Pt(001) on Si-ended La2SiO5(010) (X1 oxyorthosilicate structure); r2SCAN+rVV10; interfacial distance: 1.89 Å
SnO(001)/NiBr2(0001) heterojunction; r2SCAN+rVV10 with HSE06 band edges; valence band step from NiBr2 to SnO: 1.89 eV; conduction band step from NiBr2 to SnO: -1.15 eV
ScPd3(111) on top of MgB9N(0001); r2SCAN+rVV10 (remark: this method failed a lab check: work of separation); ideal work of separation: 4.43 J/m2
film of Mo(110) on B-type pentoxide-type Nb2O5(110); r2SCAN+rVV10; interfacial distance: 1.38 Å
Ti4HfN4 in I4/m; r2SCAN+rVV10; r2SCAN+rVV10 work of adhesion Wad with Zn(0001): 1.52 J/m2; r2SCAN+rVV10 interfacial energy with Zn(0001): 0.94 J/m2; r2SCAN+rVV10 wetting ratio with Zn(0001): 1.28
Pb3O4(100)/AgBr(110) heterojunction, fit 2; r2SCAN+rVV10 with HSE06 band edges; valence band step from AgBr to Pb3O4: -0.491 eV; conduction band step from AgBr to Pb3O4: -0.693 eV
Cu(100) on top of AgSbF6(110); r2SCAN+rVV10; minimum interfacial distance: 2.07 Å; interface dipole barrier: -2.38 eV
In(101) on top of Hf(10-11), fit 3; r2SCAN+rVV10; ideal work of separation: 2.92 J/m2; minimum interfacial distance: 3.08 Å; contact potential across the interface: -0.0918 eV
Ti3AlN(110) on top of Sc2Te3(001); r2SCAN+rVV10 with HSE06 band edges (remark: this method failed a lab check: a barrier's change between two metals on one substrate); electron injection barrier: 0.162 eV; hole injection barrier: 0.166 eV
RbNdSe2(10-14) on top of tetragonal BaTiO3(100), fit 2; r2SCAN+rVV10; ideal work of separation: 0.775 J/m2; minimum interfacial distance: 2.39 Å; interface dipole barrier: -0.289 eV
film of Ir(001) on baryte-type BaSO4(001); r2SCAN+rVV10 with HSE06 band edges; electron injection barrier: 4.58 eV
AlRe on amorphous HfO2; r2SCAN meta-GGA (remark: a learned potential made the glass; this method failed a lab check: effective work function on HfO₂); eWF: 3.41 eV
HgCdO2(100) on top of SrSiO3(10-1); r2SCAN+rVV10; ideal work of separation: 0.862 J/m2; minimum interfacial distance: 2.30 Å; interface dipole barrier: 0.0270 eV
Sm2O2S(0001)/ZrSiO4(100) heterojunction; r2SCAN+rVV10 with HSE06 band edges (remark: 4f levels left out); valence band step from ZrSiO4 to Sm2O2S: 1.92 eV; conduction band step from ZrSiO4 to Sm2O2S: -0.641 eV
α-W(111) on top of WSe2(0001); r2SCAN+rVV10 (remark: this method failed a lab check: work of separation); ideal work of separation: 1.11 J/m2
trigonal La2O3(0001)/Pr2O2S(0001) heterojunction; r2SCAN+rVV10 with HSE06 band edges (remark: 4f levels left out); valence band step from Pr2O2S to La2O3: -0.897 eV; conduction band step from Pr2O2S to La2O3: 0.501 eV
MoSe2(0001)/Ba2MgWO6(111) heterojunction; r2SCAN+rVV10 with HSE06 band edges; valence band step from Ba2MgWO6 to MoSe2: -0.0498 eV; conduction band step from Ba2MgWO6 to MoSe2: -2.94 eV
Cu2ZnGeSe4(001)/GaAs(100) heterojunction; r2SCAN+rVV10 with HSE06 band edges; valence band step from GaAs to Cu2ZnGeSe4: -0.820 eV; conduction band step from GaAs to Cu2ZnGeSe4: -1.33 eV
R-3m KNdS2(10-14) on I-42d CuInSe2(110); r2SCAN+rVV10; ideal work of separation: 0.556 J/m2; minimum interfacial distance: 2.20 Å; interface dipole barrier: -1.57 eV
MoS2 on MoSe2; r2SCAN+rVV10 with HSE06 band edges (remark: this method failed a lab check: barrier for holes); valence band step from MoS2 to MoSe2: 0.625 eV
Im-3m Na(110) on Cmcm TiSi2(010); r2SCAN+rVV10; minimum interfacial distance: 3.03 Å; contact potential across the interface: -2.40 eV
ZnSe(110)/Nb interface; r2SCAN with HSE06 band edges (remark: this method failed a lab check: a barrier's change between two contacts on one III–V crystal; this method failed a lab check: a barrier's change between two nitrides or other such compounds on Si or Ge); electron injection barrier: 0.697 eV; hole injection barrier: 1.59 eV
SiGe(110) on top of Si(100), fit 3; r2SCAN+rVV10; minimum interfacial distance: 2.32 Å
NbP(101) on top of CaMg2N2(0001); r2SCAN+rVV10; minimum interfacial distance: 1.95 Å; interface dipole barrier: 2.41 eV